When MgCd3Zn2Te4S2 (space group Cm) is calculated with HSE06, the MgCd3Zn2S6–MgCd3Zn2Te6 mixing energy (Cm endmembers as reference) is 33.67 meV per atom.